Q: What does HSEsol give for TlCaI3 (R-3)?
A: The magnetization M is 0.00 Bohr magnetons per atom.